crystal; space group; case; method; remark; result
I-42d CuAlS2(110) on P63mc CdS(11-20); -; -; r²SCAN+rVV10; -; "work of separation 0.426 J/m²; shortest distance across 2.29 Å; interface dipole 0.510 eV"
BaF2(110) (Fm-3m) grown on BaSe(100) (Fm-3m); -; -; r²SCAN+rVV10; -; "work of separation 0.389 J/m²; shortest distance across 2.79 Å; interface dipole -1.10 eV"
Ta(100) (Im-3m)/Y6WO12(01-12) (R-3) contact; -; -; r²SCAN+rVV10 with HSE06 band edges; this method failed a lab check: a barrier's change between two metals on one substrate; "electron barrier 0.403 eV; hole barrier 4.01 eV"
CaSe(100) (Fm-3m) grown on RbGeI3(100) (Pm-3m); -; -; r²SCAN+rVV10; -; "work of separation 0.357 J/m²; shortest distance across 2.72 Å; interface dipole -1.34 eV"
ZnGa2O4(110) (Fd-3m) grown on AlGaAs2(112) (P-4m2) [zincblende (110)]; -; -; r²SCAN+rVV10; -; "work of separation 1.45 J/m²; shortest distance across 1.80 Å; interface dipole -0.00225 eV"
Pt(100) (Fm-3m)/BaSnO3(100) (Pm-3m) contact; -; -; r²SCAN+rVV10 with HSE06 band edges; this method failed a lab check: a barrier's change between two metals on one substrate; "electron barrier 0.580 eV; hole barrier 2.00 eV"
HfO2(10-1) (P21/c) on top of BN(0001) (P63/mmc); -; -; r²SCAN+rVV10 with HSE06 band edges; -; "valence offset (film less substrate) -1.07 eV; conduction offset (film less substrate) -0.918 eV"
HfIr3(100) (Pm-3m) grown on PaAs(100) (Fm-3m); -; -; r²SCAN+rVV10; -; "work of separation 5.12 J/m²; shortest distance across 2.73 Å; contact potential 1.86 eV"
Co2FeAl(110) (Fm-3m)/ZnS(110) (F-43m) contact; -; -; r²SCAN+rVV10 with HSE06 band edges; this method failed a lab check: a barrier's change between two metals on one substrate; "electron barrier 1.39 eV; hole barrier 2.01 eV"
BeO(11-20) (P63mc) grown on CuPN2(101) (I-42d); -; -; r²SCAN+rVV10; -; "work of separation 0.864 J/m²; shortest distance across 1.80 Å; interface dipole 0.240 eV"
Fm-3m NaI(100) on I4/mmm Rb2CaH4(001); -; -; r²SCAN+rVV10; -; "work of separation 0.313 J/m²; shortest distance across 2.86 Å; interface dipole 1.78 eV"
SnSe(100) (Pnma) grown on TlErS2(0001) (R-3m); -; -; r²SCAN+rVV10; -; "work of separation 0.262 J/m²; shortest distance across 3.48 Å; interface dipole -0.0339 eV"
Li2Te(110) (Fm-3m) grown on YPtSb(110) (F-43m); -; -; r²SCAN+rVV10; -; "work of separation 1.19 J/m²; shortest distance across 2.63 Å; interface dipole -0.419 eV"
BaTe(100) (Fm-3m) on top of Bi2Se3(0001) (R-3m); -; -; r²SCAN+rVV10 with HSE06 band edges; -; "valence offset (film less substrate) 0.823 eV; conduction offset (film less substrate) 2.65 eV"
FeCo(110) (Pm-3m)/NdB3O6(10-1) (C2/c) contact; -; -; r²SCAN+rVV10 with HSE06 band edges; "this method failed a lab check: a barrier's change between two metals on one substrate; 4f levels left out"; "electron barrier 3.66 eV; hole barrier 3.79 eV"
ErAl3; Pm-3m; -; r2SCAN meta-GGA; -; "energy given off on taking up solid Mg 0.00 eV per Mg atom; mass that the first step takes up as Mg 0.0 %"
NaMgF3(010) (Pnma) on top of SrZnF4(001) (I41/a); -; -; r²SCAN+rVV10 with HSE06 band edges; -; "valence offset (film less substrate) -0.249 eV; conduction offset (film less substrate) 1.70 eV"
TaN(100) (Fm-3m)/BiOCl(001) (P4/nmm) contact; -; -; r²SCAN+rVV10 with HSE06 band edges; this method failed a lab check: a barrier's change between two metals on one substrate; "electron barrier -0.500 eV; hole barrier 3.86 eV"
cubic Zr6In2N; Fm-3m; -; r2SCAN meta-GGA; -; volume 20.3 Å³/atom
CdF2(111) (Fm-3m) on top of PrNbO4(22-1) (C2/c); -; -; r²SCAN+rVV10 with HSE06 band edges; 4f levels left out; "valence offset (film less substrate) -1.74 eV; conduction offset (film less substrate) -1.75 eV"
orthorhombic Hf3CP; Cmcm; -; r2SCAN meta-GGA; -; net moment 0.00 μB/atom
K3Bi(10-10) (P63/mmc) grown on Cu2HgSiTe4(103) (I-42m); -; -; r²SCAN+rVV10; -; "work of separation 0.695 J/m²; shortest distance across 2.64 Å; interface dipole -2.02 eV"
rhombohedral La2Th2O7; R-3m; partner: Al(001); r²SCAN with HSE06's edges; -; "Schottky barrier for electrons against Al(001) by r2SCAN with HSE06's edges 1.70 eV; Schottky barrier for holes against Al(001) by r2SCAN with HSE06's edges 3.89 eV"
BaMg2As2(0001) (P-3m1) on top of ZnO(11-20) (P63mc); -; -; r²SCAN+rVV10 with HSE06 band edges; -; "valence offset (film less substrate) 1.73 eV; conduction offset (film less substrate) 0.778 eV"